DFT results

[r²SCAN] trigonal Ba₃InSb₂O₉ (space group P3̄m1), Cs on the Ba site (site 1 of 2), 11.1% Cs: density of states within about 0.4 eV of the Fermi energy = 0.041 states/eV per atom
[GGA-PBEsol] Ru5AuGa6 (space group Immm), neutral Ru vacancy (site 1 of 3), 24-atom cell: density of states within about 0.4 eV of the Fermi energy = 0.471 states/eV per atom
[HSE] tetragonal Ca₂MgPt₄Al₃ (space group P4̄m2), neutral missing Pt atom (site 3 of 3), 40-atom cell: density of states within about 0.4 eV of the Fermi energy = 0.345 states/eV per atom
[GGA-PBEsol] HfCoGe (space group P4/nmm), Si substituting for Ge, 1 in 8: density of states within about 0.4 eV of the Fermi energy = 0.698 states/eV per atom
[vdW-DF2] monoclinic TiMo₃S₇Se (space group Pm), Te on the S site (site 6 of 7), 1 in 28: density of states within about 0.4 eV of the Fermi energy = 0.339 states/eV per atom
[LDA] orthorhombic Sc₂SbBi (space group Pbcm), Se on the Bi site, 1 in 8: density of states within about 0.4 eV of the Fermi energy = 0.336 states/eV per atom
[r2SCAN+rVV10] hexagonal Zr₂N₂Te (space group P6₃/mmc), Cl on the Te site, 1 in 6: density of states within about 0.4 eV of the Fermi energy = 0.097 states/eV per atom
[r2SCAN+SOC] orthorhombic Cu₃SbSe₄ (space group Pmn2₁): density of states within about 0.4 eV of the Fermi energy = 0.326 states/eV per atom
[HSE] Ru3Rh (space group P63/mmc), Pt substituting for Ru, 1 in 18: density of states within about 0.4 eV of the Fermi energy = 0.716 states/eV per atom
[MN15-L] Au: density of states within about 0.4 eV of the Fermi energy = 0.269 states/eV per atom
[GGA-PBEsol] hexagonal MoAl₅ (space group P6₃22), vanadium on the Mo site, 1 in 6: density of states within about 0.4 eV of the Fermi energy = 0.234 states/eV per atom
[r2SCAN+SOC] tetragonal Ca₈Pt₅Au (space group I4̄), Sc on the Ca site (3-fold site), 1 in 16: density of states within about 0.4 eV of the Fermi energy = 0.433 states/eV per atom
[HSE] cubic CrRh₇ (space group Fm3̄m): density of states within about 0.4 eV of the Fermi energy = 0.740 states/eV per atom, spin polarization near E_F = 11.68 %, largest atomic spin magnetic moment = 3.329 μ_B
[r²SCAN] triclinic ordered La₃GeTe₁.₅S₀.₅ (space group P1̄), neutral native La interstitial, 36-atom cell: density of states within about 0.4 eV of the Fermi energy = 0.439 states/eV per atom
[LDA] triclinic ordered AgGaS₀.₅Se₁.₅ (space group P1): density of states within about 0.4 eV of the Fermi energy = 0.172 states/eV per atom
[GGA-PBEsol] cubic Ni₃AuC (space group Pm3̄m), B on the C site, 1 in 7: density of states within about 0.4 eV of the Fermi energy = 0.856 states/eV per atom, total spin moment m_s of the cell = 0.000 μ_B, largest atomic spin magnetic moment = 0.000 μ_B